N2 Sm1 Zr1 in R3̄m by PBEsol → K0 210 GPa
Ga1 Ir2 Sb1 Ta2 in I4̄2d by r2SCAN+rVV10 → K0 207 GPa
Ag1 Mo1 O3 in Pm3̄m by r²SCAN → K0 228 GPa
Ge1 La1 Ru1 in P4/nmm by r²SCAN → K0 73 GPa
SnB₄O₇ (tin(II) tetraborate) in Cc by r²SCAN → K0 31 GPa
Ag4 Al3 Cd2 in R3̄m by PBEsol → K0 97 GPa
Cs1 Pd5 Sn1 Te2 in P4/mmm by r2SCAN+rVV10 → K0 49 GPa
PbS2 in I4/mcm by r²SCAN → K0 58 GPa
BeSiN₂ (beryllium silicon nitride) in P4̄m2 by r²SCAN → K0 247 GPa
Ni3 O20 Ta7 in Cmm2 by r²SCAN → K0 205 GPa
Bi1 In1 Lu2 S6 in C2/m by r2SCAN+rVV10 → K0 32 GPa
Ge1 N3 Sc3 in P2₁/m by r²SCAN → K0 122 GPa
Ga5 O7 in Pc by r²SCAN → K0 139 GPa
Os1 Ru1 Ti2 in Fm3̄m by r²SCAN → K0 247 GPa
Ba1 C6 in P6₃/mmc by r²SCAN → K0 147 GPa
Hf3 S1 Sb1 in P4/nmm by r2SCAN+D4 → K0 94 GPa
Hf7 Ni1 O16 in C2/c by r²SCAN → K0 148 GPa
ScGeSb in P4/nmm by r²SCAN → K0 82 GPa
La1 Mo1 O3 in Pnma by r2SCAN+U → K0 177 GPa
Cu3 Nb1 Pb10 in I4/m by r²SCAN → K0 54 GPa
Lu3 N4 Y1 in P6₃/mmc by r²SCAN → K0 148 GPa
In5 Mg1 Nb6 O24 in P1̄ by r²SCAN → K0 171 GPa
Mg1 N8 Ni1 W4 in P2/m by r²SCAN → K0 204 GPa
B1 Ca2 Rh6 in Fm3̄m by PBEsol → K0 172 GPa
As12 Ba4 Ga6 Te1 in I4̄3m by r2SCAN+rVV10 → K0 47 GPa
B8 Pt1 Ti5 in Pmmm by r²SCAN → K0 250 GPa
Ga1 La4 Te3 in Cmmm by r2SCAN+rVV10 → K0 56 GPa
Bi1 S3 Si1 in R3̄ by r2SCAN+rVV10 → K0 30 GPa
Mg2TlSn2As5 in C2221 by r2SCAN+rVV10 → K0 39 GPa
Al1 Li1 P4 in P4₁ by r²SCAN → K0 60 GPa
O9 Pt1 Sn2 Sr3 in P2₁/c by r²SCAN → K0 167 GPa
Sc3CuZn2N in P4/nmm by r²SCAN → K0 107 GPa